rVV10 gives GeCr2SiSe6 in R3 (remark: without LO-TO splitting) a highest zone-center phonon frequency of 429 cm-1.